Calculated properties

Compound, Case, Theory, Remark, Result
isolated TiO₂(112) slab of 6 cation layers cleaved from bulk anatase (I41/amd), "29 Å² surface cell, 4 H₂O added to each of the top and bottom faces", PBEsol on r²SCAN+rVV10 geometries, not checked against measurements; these methods wrongly put other TiO2 phases below rutile, energy relative to bulk rutile (P42/mnm) and isolated H₂O at 0 K -373.3 meV per cation; excess energy of the underlying bulk polymorph over bulk rutile (P42/mnm) -63.4 meV per cation
freestanding (110)-oriented rutile GeO₂ (P42/mnm) film 4 cation layers thick, "2×1 surface unit cell, area 36 Å², H₂O adsorbed on both sides, 1 on each", PBEsol on r²SCAN+rVV10 geometries, not checked against measurements, energy relative to bulk rutile (P42/mnm) and isolated H₂O at 0 K 114.3 meV per cation